Calculated properties

compound, space group, method, states at the Fermi level [per eV per atom]
Mo5Ta, Cmmm, r²SCAN, 0.47
Mn6MoTi5, Immm, r²SCAN, 0.73
La4Sn3Y, I4/mcm, r²SCAN, 0.83
Sc4Nb2Ge3C3, C2/c, r²SCAN, 0.37
InPY3, Pnma, r²SCAN+rVV10, 0.57
Cu3HfSi2, C2/m, r²SCAN, 0.24
Pd6Pt5Sn, Cmmm, r²SCAN, 1.04
Al3IrSi2Y3, P-62m, r²SCAN, 0.24